KCu(CO3)2 (R-3, no. 148) by r2SCAN shifted to the HSE06 gap -> static refractive index n(0) 2.21, ion-clamped dielectric constant 4.89, real part of the complex refractive index at 589 nm 4.18, Δn (long-wavelength limit) 0.595, birefringence Δn at 589 nm 2.143, direct absorption onset at α = 1 μm⁻¹ 2.10 eV
LiInGa2F8 (P-3, no. 147) by r2SCAN shifted to the HSE06 gap -> static refractive index n(0) 1.56, ion-clamped dielectric constant 2.44, real part of the complex refractive index at 589 nm 1.59, Δn (long-wavelength limit) 0.008, birefringence Δn at 589 nm 0.009, Abbe coefficient 29